Computed values

compound & case & theory & remark & quadrupole coupling C_Q of ⁶⁷Zn [MHz] \\
\hline
amorphous InGaZnO4 of low density (5.24 g/cm³) & Zn atom (bonded to 4 O at 1.88 to 2.07 Å), defect-free, quenched sample 4 & LAK on r²SCAN geometries & such values missed their lab check; a learned potential made the glass & -28.8 \\